Crystal & System & Method & Remark & d33,eff of a clamped film along the film normal [pm/V] \\
\hline
wurtzite AlN co-doped with Mg (8.33% of cation sites) and Hf (8.33% of cation sites) & film orientation (0001), +3% biaxial strain, single quasi-random Al40Mg4Hf4N48 supercell, mono-domain & r²SCAN & the same calculation in r2SCAN+rVV10 missed its lab check & 12.34 \\